First-principles data

Compound & Symmetry & Case & Method & Remark & E_vac − E_VBM [eV] \\
\hline
(100) In₂AlAs₃ surface & C2 & 12.6 Å film & HSE & - & 5.46 \\
(001) MoGaO₃ surface & C2/c & 7.8 Å film & r²SCAN & not the ground state; doubtful & 4.04 \\
(010) Pb₃SeTe₂ surface & Pmmn & 12.7 Å film & r²SCAN & - & 4.70 \\
(11-20) potassium hexafluorophosphate surface & R-3 & 14.6 Å film & HSE12s & - & 11.57 \\
SrV3O8 & C2/m & (110) surface, 4.7 Å film & SOGGA & - & 5.45 \\
(11-20) CdZn₄Se₂Te₃ surface & R3m & 4.2 Å film & DFT-LDA & - & 5.73 \\
(100) PbFCl-type NdSF surface & - & 5.8 Å film & HSE12 & - & 6.02 \\
(010) Na₂CrF₄ surface & P2₁/c & 9.4 Å film & r²SCAN & - & 2.89 \\